Compound & Symmetry & System & Method & Theoretical smallest direct gap [eV] \\
\hline
MgZn$_4$S$_4$Te & R3m, #160 & - & HSEsol+SOC & 0.818 \\
Hg2Zn3Se4Te & R3m & at 8 GPa & HSE06 hybrid DFT & 0.806 \\
NaHf$_2$N$_3$ & P$\bar{3}$m1, #164 & - & PBE0-1/3 & 5.151 \\
TlHPbF$_6$ & P1, #1 & - & HSE06 hybrid DFT & 2.869 \\